First-principles data

the (001) Ta2WO6 surface (space group P42/mnm, #136) (4.2 Å film) was studied in r²SCAN, where its D(E) averaged from about 0.2 eV below to about 0.2 eV above E_F equals 0.697 states/eV per atom.
the (11-20) Sc4Ag2ZnGa surface (space group R-3m, #166) (9.5 Å film) was studied in SOGGA, where its D(E) averaged from about 0.2 eV below to about 0.2 eV above E_F equals 1.083 states/eV per atom.
A neutral missing selenium atom (v_Se) (site 2 of 3) in Sb6SSe3Te5 (space group P1, #1) (30-atom cell, from the pure elements) was studied in rVV10, where its formation energy E_f equals 1.3 eV.
Within r2SCAN+rVV10, Rb2MgI4 (space group I4/mmm, #139) is found to have a mean atomic volume of 43 Å^3/atom.